Computed values

Ni₅Ir (space group Cm) by r2SCAN meta-GGA -> magnetisation 0.73 T, spin polarisation at Fermi level -63 %
Mg2CrN3 (space group Cmc21) by r2SCAN meta-GGA -> magnetisation 0.17 T